Computed values

HSE06 on r2SCAN+rVV10 geometries predicts that the polar Pca2₁ phase of Hf0.5Zr0.5O2 with 6.25 cat.% Gd and compensating vacancies on 1.56% of O sites (stress-free, one quasi-random Hf15Zr15Gd2O63 cell, uniform polarization reversal with the polar and spacer layers swapping roles) (remark: not checked against measurements) has a polarisation switching barrier of 46.2 meV per formula unit.